At the DFT-r2SCAN level, a Zn atom (bonded to 3 O and 2 H; to 4 O without the defect; 1.79 Å from the defect) at an O vacancy holding two H (charge 0; as two H on metals; the missing O was bonded to 2 Ga and 2 Zn; nearest metals Zn at 1.8 Å, Ga at 2.0 Å, Ga at 2.1 Å, Zn at 2.3 Å and Ga at 3.3 Å) in a-Ga-Zn-O (cation ratio Ga:Zn = 5:1) (remark: not checked against measurements; a learned potential made the glass; with the core hole its sign may differ) shows an initial-state contribution to the Zn 1s binding energy shift from the average over Zn atoms in the defect-free film of 0.20 eV and an initial-state Zn 1s core-level binding energy shift relative to the same atom in the defect-free structure of 0.51 eV.
According to DFT-r2SCAN, a Zn atom (bonded to 4 O; 3.43 Å from the defect) at interstitial H (charge -1; as a hydroxyl; nearest metals Ga at 2.3 Å, Ga at 2.5 Å, Zn at 2.8 Å, In at 2.9 Å and In at 3.0 Å) in glassy InGaZnO4 (remark: not checked against measurements; a learned potential made the glass; it may ionize in a larger cell; metals trap two of the electrons, and in HSE06 such forms are almost never as stable as charge +1; includes a lasting rearrangement of the glass; without the cell's charged background, about 0.2 eV higher per unit of positive charge; with the core hole its sign may differ) has an initial-state contribution to the Zn 1s binding energy shift from the average over Zn atoms in the defect-free film of -0.07 eV and an initial-state Zn 1s core-level binding energy shift relative to the same atom in the defect-free structure of -0.58 eV.